First-principles data

Calculations on hcp Al (P63/mmc) (+1.6% uniaxial strain along [0001]) with SevenNet-0 (machine-learned potential) yield a lowest optical phonon frequency at Γ (imaginary shown as negative) of 119.5 cm⁻¹.